We ran MACE-MPA-0 (machine-learned potential) on a neutral P vacancy (site 4 of 6) in Ga2AlP3 (Cm) (36-atom cell, from the pure elements) and found that its formation enthalpy is 2.93 eV.